Computed values

At the PET-OMat-S+D3(BJ) (machine-learned potential) level, a neutral vacant cadmium site (VCd) (site 1 of 4) in MgCd4STe4 (space group Cm) (30-atom supercell, elemental reference states) shows a formation energy E_f of 2.56 eV. According to DFT (r2SCAN), a neutral vacant gallium site (VGa) in gallium aluminum nitride (GaAl3N4) (space group P-43m) (32-atom supercell, elemental reference states) (remark: doubtful: it includes the strain energy of another functional's geometry) has a formation energy E_f of 7.31 eV.